Formula & Method & Remark & Inverse interface capacitance with frozen ions [m²/F] & Added equivalent oxide thickness with frozen ions [Å] \\
\hline
film of trigonal SiO2 (10-10) on Mo (110) & r2SCAN+rVV10 & an idealized interface; this method failed its lab check & -2.6 & -0.9 \\
film of monoclinic Al2O3 (100) on RuAl (110) & r2SCAN+rVV10 & an idealized interface; this method failed its lab check & 0.4 & 0.1 \\
R-3c LaAlO3(10-14), distorted by relaxation, on Im-3m Mo(110) & r2SCAN+rVV10 & an idealized interface; this method failed its lab check & -1.3 & -0.4 \\
C2/m Al2O3(100) on Fm-3m Pt(100) & r2SCAN+rVV10 & an idealized interface; this method failed its lab check & -0.3 & -0.1 \\
film of SiO2 (001) (P41212) on Nb (100) & r2SCAN+rVV10 & carriers leaked into the film; an idealized interface; this method failed its lab check & -1.8 & -0.6 \\
film of trigonal GeO2 (10-10) on Ag (111) & r2SCAN+rVV10 & an idealized interface; this method failed its lab check & -2.5 & -0.9 \\
film of cubic ZrO2 (110) (distorted by relaxation) on tetragonal MoO2 (100) & r2SCAN+rVV10 & an idealized interface; this method failed its lab check & 3.6 & 1.2 \\
film of LaOBr (001) on NiSi2 (110) & r2SCAN+rVV10 & an idealized interface; this method failed its lab check & 8.8 & 3.0 \\
film of MgF2 (100) on WSi2 (001) & r2SCAN+rVV10 & an idealized interface; this method failed its lab check & 1.9 & 0.6 \\
film of PbZrO3 (001) (distorted by relaxation) on Pd (100) & r2SCAN+rVV10 & an idealized interface; this method failed its lab check & -0.9 & -0.3 \\
film of tetragonal ZrO2 (001) on bcc W (100) & r2SCAN+rVV10 & an idealized interface; this method failed its lab check & -1.8 & -0.6 \\
Fm-3m BaF2(111) on Fm-3m ZrN(100) & r2SCAN+rVV10 & an idealized interface; this method failed its lab check & -7.0 & -2.4 \\
film of ferroelectric orthorhombic HfO2 (110) on Pd (111) & r2SCAN+rVV10 & an idealized interface; this method failed its lab check & -0.3 & -0.1 \\
film of tetragonal HfO2 (001) (distorted by relaxation) on Ru (10-11) & r2SCAN+rVV10 & an idealized interface; this method failed its lab check & -0.4 & -0.1 \\
film of HfO2 (010) (Pbca) on tetragonal MoO2 (100), which rearranged & r2SCAN+rVV10 & an idealized interface; this method failed its lab check & 2.8 & 1.0 \\
film of LaYO3 (100) on VN (100) & r2SCAN+rVV10 & an idealized interface; this method failed its lab check & 0.7 & 0.2 \\
film of ZnGa2O4 (100) on Au (100) & r2SCAN+rVV10 & an idealized interface; this method failed its lab check & -1.4 & -0.5 \\
film of tetragonal BaTiO3 (110) (distorted by relaxation) on 1L-MoSe2 & r2SCAN+rVV10 & carriers leaked into the film; an idealized interface; this method failed its lab check & 9.2 & 3.2 \\
film of BeO (10-10) on Pd (100) & r2SCAN+rVV10 & an idealized interface; this method failed its lab check & -0.7 & -0.2 \\
Pnma YScO3(110) on P63/mmc Ru(10-11) & r2SCAN+rVV10 & an idealized interface; this method failed its lab check & 0.5 & 0.2 \\
film of BaZrO3 (110) on NiSi2 (110) & r2SCAN+rVV10 & an idealized interface; this method failed its lab check & 0.9 & 0.3 \\
Pca21 HfO2(100) on Im-3m Ta(100) & r2SCAN+rVV10 & an idealized interface; this method failed its lab check & -1.6 & -0.6 \\
film of AlN (11-20) on Ti (10-10), which rearranged & r2SCAN+rVV10 & an idealized interface; this method failed its lab check & -0.7 & -0.2 \\
film of YOF (01-12) on Mo (111) & r2SCAN+rVV10 & an idealized interface; this method failed its lab check & -0.9 & -0.3 \\
Aea2 Si2CN4(100) on Fm-3m Pt(111) & r2SCAN+rVV10 & an idealized interface; this method failed its lab check & -3.8 & -1.3 \\
film of c-BN (110) on NiAl (110) & r2SCAN+rVV10 & an idealized interface; this method failed its lab check & -1.6 & -0.5 \\
film of tetragonal ZrO2 (101) on 1L-HfS2 & r2SCAN+rVV10 & an idealized interface; this method failed its lab check & 6.6 & 2.3 \\
film of cubic HfO2 (110) (distorted by relaxation) on TiAl (101), which rearranged & r2SCAN+rVV10 & an idealized interface; this method failed its lab check & -0.3 & -0.1 \\
film of Ta2O5 (100) on Pd (111) & r2SCAN+rVV10 & an idealized interface; this method failed its lab check & -1.4 & -0.5 \\
film of Si2CN4 (100) on Ta (100) & r2SCAN+rVV10 & an idealized interface; this method failed its lab check & -3.1 & -1.1 \\
film of MgAl2O4 (100) on WN (10-12) & r2SCAN+rVV10 & an idealized interface; this method failed its lab check & 0.7 & 0.3 \\
SiO2 on Si(001), model with a dimer & r2SCAN+rVV10 & an idealized interface; not checked against measurements & 5.6 & 1.9 \\